Simulation summary

crystal & case & theory & result \\
\hline
Ce-doped polar orthorhombic Hf$_{0.5}$Zr$_{0.5}$O$_{2}$ (Pca2₁) with Ce on 6.25% of cation sites & clamped to the polar phase's (001) plane at 0% biaxial strain, in its own lowest orientation, one quasi-random Hf15Zr15Ce2O64 cell & r²SCAN+rVV10 & effective number of nearest neighbors of Ce 6.7; d$_{mean}$(Ce), bond length 2.264 angstrom; effective number of nearest neighbors of Hf 6.8; d$_{mean}$(Hf), bond length 2.135 angstrom; effective number of nearest neighbors of Zr 6.7; d$_{mean}$(Zr), bond length 2.147 angstrom \\
Ce-doped t-HfO$_{2}$ (P42/nmc, 6.25% Ce on cation sites) & clamped to the polar phase's (001) plane at -1% biaxial strain, in its own lowest orientation, one quasi-random Hf30Ce2O64 cell & r²SCAN+rVV10 & effective number of nearest neighbors of Ce 7.6; d$_{mean}$(Ce), bond length 2.284 angstrom; effective number of nearest neighbors of Hf 6.6; d$_{mean}$(Hf), bond length 2.136 angstrom; effective number of nearest neighbors of O 3.3; d$_{mean}$(O), bond length 2.145 angstrom \\
antipolar orthorhombic (Pbca) ZrO2 with Ce on 6.25% of the cation sites & clamped to the polar phase's (001) plane at +1% biaxial strain, in its own lowest orientation, one quasi-random Zr30Ce2O64 cell & r²SCAN+rVV10 & effective number of nearest neighbors of Ce 6.8; d$_{mean}$(Ce), bond length 2.272 angstrom; effective number of nearest neighbors of Zr 6.8; d$_{mean}$(Zr), bond length 2.159 angstrom; effective number of nearest neighbors of O 3.4; d$_{mean}$(O), bond length 2.162 angstrom \\
monoclinic (P21/c) ZrO2 with Ce on 12.5% of the cation sites, with the dopants filling adjacent cation planes in turn, normal to the polar phase's a axis & stress-free, Zr28Ce4O64 cell & r²SCAN+rVV10 & effective number of nearest neighbors of Ce 6.7; d$_{mean}$(Ce), bond length 2.257 angstrom; effective number of nearest neighbors of Zr 6.7; d$_{mean}$(Zr), bond length 2.148 angstrom; effective number of nearest neighbors of O 3.4; d$_{mean}$(O), bond length 2.159 angstrom \\